Simulation summary

Compound  Symmetry  System  Functional  Remark  Result
VW4Ge3  I4/mcm  under biaxial strain of +0.75% in the (001) plane  SevenNet-0 (machine-learned potential)  -  energy difference ΔE with respect to the unstrained lattice 1.437 meV atom⁻¹; mean in-plane stress σ∥ (positive = tensile) 2.090 GPa
yttrium oxytelluride  I4/mmm  -  rSCAN  -  reciprocal of the direction-averaged inverse hole effective mass 0.431 mₑ
ordered In1.5Al0.5O3  Cmc21  -  PBEsol  -  formation enthalpy -1.96 eV atom⁻¹
RbClF  I4/mmm  -  PBEsol  -  bulk modulus 22 GPa
Fe2AlS2  I4/mmm  -  r2SCAN  -  V/N 16.1 A^3/atom
GaB2N2As  Fmm2  keeping the AlB2N2As lattice  HSE06  -  calculated band gap 1.22 eV
CaPb3Ge2O8  C2  uniaxial ε_[010] = +1%, ε⊥ = 0  HSE06  -  ⟨dNN⟩ 1.934 Å; minimum distance from Ca to its nearest neighbors 2.372 Å; longest Ca–X distance (X = first-shell neighbor) 2.527 Å
Mg3Hg2ZnTe6  Cm  keeping the Cd3Hg2ZnTe6 lattice  r2SCAN  -  calculated band gap 1.19 eV
Ni2In  Cmcm  -  r2SCAN-L  -  mean density of states in a window of roughly ±0.2 eV centred on EF 0.716 states/eV per atom
Re3Pd5  Cmmm  -  PBEsol+DMFT  -  long-time d-shell moment in the paramagnet (maximum over sites) 0.035 μB; maximum short-time (τ = 0) d-shell moment 0.796 μB; quasiparticle mass enhancement 1/Z 1.025
YTlSe2  R-3m  -  PBEsol  -  elastic stiffness c33 78.11 GPa; elastic stiffness c44 31.13 GPa; polycrystalline Poisson's ratio ν (Hill average) 0.257; polycrystalline P-wave velocity 3.438 km s⁻¹; polycrystalline transverse sound velocity 1.967 km s⁻¹; Debye temperature from elastic wave velocities 214.9 K
GaAlPSb  P2/m  -  LDA  doubtful: it includes the strain energy of another functional's geometry  formation enthalpy -0.03 eV atom⁻¹
C4H6N6O3  C2/c  at 3 GPa  r2SCAN+D3(BJ)  -  calculated band gap 2.42 eV
aluminum diboride  P6/mmm  -  LDA  -  mean density of states in a window of roughly ±0.2 eV centred on EF 0.125 states/eV per atom
rosiaite-type NiSb2O6  P-31m  -  r2SCAN  -  V/N 11.4 A^3/atom
GaMnIr2  P4/mmm  -  PBEsol  -  V/N 13.6 A^3/atom